DFT results

We ran r²SCAN+rVV10 on monoclinic Cd3AsI3 (Pm) and found that its volume is 37 Å³ per atom.
We ran a photovoltaic cell's simulation (drift-diffusion, with G0W0's gap and AMSET on r²SCAN's bands) on irarsite (IrAsS) (P213) (light: lamp, lifetime: 1, gap: G0W0, bands: semilocal) and found that its cell efficiency under the lamp is 2.03 %, its open-circuit voltage under the lamp is 1.06 V, its short-circuit current per watt under the lamp is 24 mA/W and its fill factor under the lamp is 81 %.
When ye'elimite (C4A3$) (I-43m) is calculated with r2SCAN, the density is 2.70 g/cm³, the energy above competing phases is 37 meV/atom and the cohesive energy is 5.98 eV/atom. As measured, Ca4Al6O12(SO4) (cubic) has a density of 2.61 g/cm³.
When orthorhombic V12FeGe3 (100) (Pmmm) is calculated with r2SCAN, the surface energy is 2.4 J/m².